Computed values

Calculations on Cd2Zn6S7Se (Cm) with LAK (remark: doubtful: it includes the strain energy of another functional's geometry) yield an E_f of -1.00 eV atom⁻¹.
With LAK, we obtain for Sr2OBr2 (Cmmm, no. 65) (remark: doubtful: it includes the strain energy of another functional's geometry) an E_f of -2.59 eV atom⁻¹.
With r2SCAN, we obtain for Nb3Pt3SnGeSi2 (Pm, no. 6) an E_f of -0.45 eV atom⁻¹.
Calculations on Hf4S7Se (R3m, no. 160) with BLYP yield an E_f of -1.75 eV atom⁻¹.
Calculations on Li2HgGa2As (P3m1, no. 156) with PBEsol yield an E_f of -0.29 eV atom⁻¹.
Calculations on VTiSi2 (Cmmm, no. 65) with PW91 (remark: doubtful: it includes the strain energy of another functional's geometry) yield an E_f of -0.37 eV atom⁻¹.
With r2SCAN+rVV10, we obtain for NbW2HfSe8 (Pmm2, no. 25) an E_f of -0.83 eV atom⁻¹.
Calculations on Zn4HfSiO8 (I-4, no. 82) with PBEsol yield an E_f of -2.07 eV atom⁻¹.
With PBE, we obtain for HfZrN2 (P-6m2, no. 187) an E_f of -1.72 eV atom⁻¹.
With PBE, we obtain for ZrVF6 (Fm-3m) an E_f of -3.31 eV atom⁻¹.
Calculations on In5GaSbAs5 (Cm, no. 8) with PBE (remark: doubtful: it includes the strain energy of another functional's geometry) yield an E_f of -0.21 eV atom⁻¹.
With SevenNet-0 (machine-learned potential), we obtain for BaSr2Nb3O9 (P-3m1) an E_f of -2.79 eV atom⁻¹.
Calculations on BaAl2HfO6 (R3) with PBE yield an E_f of -2.97 eV atom⁻¹.
With RPBE, we obtain for CdMgSSe (P3m1) an E_f of -0.98 eV atom⁻¹.
Calculations on Cu3Bi2PS6 (P-3m1, no. 164) with PBE yield an E_f of -0.06 eV atom⁻¹.
Calculations on TiWC (P3m1, no. 156) with r2SCAN+rVV10 (remark: doubtful: it includes the strain energy of another functional's geometry) yield an E_f of -0.55 eV atom⁻¹.
Calculations on NaCuH2Se2 (C2, no. 5) with PBEsol yield an E_f of -0.21 eV atom⁻¹.
With PBE+D3(BJ), we obtain for Li4AgI5 (R-3m, no. 166) (remark: doubtful: it includes the strain energy of another functional's geometry) an E_f of -1.25 eV atom⁻¹.
With PBE, we obtain for Hf2Sn2S7Se (Cm, no. 8) (remark: doubtful: it includes the strain energy of another functional's geometry) an E_f of -0.89 eV atom⁻¹.
Calculations on Pb2HfSnO6 (Amm2, no. 38) with PBE yield an E_f of -1.94 eV atom⁻¹.
With MACE-MPA-0 (machine-learned potential), we obtain for V13Ni3 (P4/mmm) an E_f of -0.07 eV atom⁻¹.
Calculations on FeCoB2 (I-4m2, no. 119) with LDA (remark: doubtful: it includes the strain energy of another functional's geometry) yield an E_f of -0.46 eV atom⁻¹.
With rSCAN, we obtain for In2AlP3 (P3m1, no. 156) (remark: doubtful: it includes the strain energy of another functional's geometry) an E_f of -0.47 eV atom⁻¹.
Calculations on Re3Co5 (Pmm2, no. 25) with PBEsol yield an E_f of 0.07 eV atom⁻¹.
Calculations on titanium orthosilicate (TiSiO4) (R3m, no. 160) with SevenNet-0 (machine-learned potential) yield an E_f of -2.94 eV atom⁻¹.
Calculations on In3As2P (P3m1, no. 156) with PBEsol yield an E_f of -0.19 eV atom⁻¹.
With WC, we obtain for InAlAsSb (R3m) an E_f of -0.20 eV atom⁻¹.
Calculations on ScInN2 (R-3m, no. 166) with PBEsol yield an E_f of -0.94 eV atom⁻¹.
With r2SCAN, we obtain for MgB (P63/mmc) an E_f of 0.24 eV atom⁻¹.
Calculations on WMoSe3Te (P3m1, no. 156) with PBE (remark: doubtful: it includes the strain energy of another functional's geometry) yield an E_f of -0.46 eV atom⁻¹.
With r2SCAN, we obtain for BaPbTi2O6 (Pmm2, no. 25) (remark: doubtful: it includes the strain energy of another functional's geometry) an E_f of -3.00 eV atom⁻¹.
With rev-vdW-DF2, we obtain for SnGe3Se3Te (Pm, no. 6) an E_f of -0.22 eV atom⁻¹.